| Compound | Symmetry | Theory | Remark | Conduction-band effective mass [mₑ] |
|---|---|---|---|---|
| monoclinic SnSi₃GeO₉ | C2 | r2SCAN | - | 1.63 |
| YCd2SbO6 | R3 | HISS | - | 0.34 |
| trigonal Mg₂HgZn₅S₈ | P3m1 | r2SCAN+rVV10 | - | 0.25 |
| tetragonal BeZnSi₂Sb₄ | I4̄ | HSE06 | - | 0.35 |
| Pb4MgTeSe4 | I4/m | PBEsol | - | 0.17 |
| cubic Fr₂KYCl₆ | Fm3̄m | r2SCAN | - | 0.39 |
| CdPb2S3 | Immm | r2SCAN | doubtful | 0.26 |
| trigonal KInS₂ | P3m1 | r2SCAN | - | 0.24 |
| tetragonal MgLiCuSnSe₄ | I4̄ | PBEsol | - | 0.11 |
| orthorhombic Mg₂HgZnTe₄ | Pmm2 | r2SCAN+rVV10 | - | 0.14 |
| rhombohedral Ba₂AgN | R3m | PBEsol | - | 0.25 |
| tetragonal CuBTe₂ | I4̄2d | LDA | doubtful | 0.41 |